Calculated properties

AlRhY4 [F-43m], gold-on-rhodium substitution (Au_Rh), substituted fraction x = 1/4 by DFT-LDA (remark: doubtful: it includes the strain energy of another functional's geometry) => energy of substitution 0.23 eV
ZnCd2MgSe4 [P3m1] by DFT (PBEsol) => bulk modulus 53 GPa